First-principles data

## Cu$_{3}$GeS$_{4}$ (space group Pmn2$_{1}$)
DFT-r2SCAN results
density: 4.525 g/cm³
mean distance to the nearest neighbour: 2.256 Å
lattice constant a: 7.336 Å
lattice constant b: 6.374 Å
lattice constant c: 6.145 Å
mean distance from the Cu site to its 4 nearest neighbours: 2.274 Å